First-principles data

At the r2SCAN meta-GGA level, Gd2PuO6 (Immm) shows a hole effective mass along a of 1.2 mₑ, a b-axis hole effective mass of 2.1 mₑ and a c-axis hole effective mass of 2.4 mₑ.
According to r2SCAN meta-GGA, CaMgO₂ (calcium magnesium oxide) (Pnma) has a hole effective mass along a of 0.49 mₑ, a b-axis hole effective mass of 8.4 mₑ and a c-axis hole effective mass of 40 mₑ.
At the r2SCAN meta-GGA level, Au3 C6 Co1 K1 N6 (P312) shows a hole effective mass in the ab plane of 6.1 mₑ and a c-axis hole effective mass of 2.1 mₑ.
At the r²SCAN+rVV10 level, C₁₈H₁₇FN₂O (P1̄) shows a hole effective mass mh* at 4° from the (100) normal of 7.0 mₑ and a hole effective mass at 7° from the normal to the ac plane of 28 mₑ.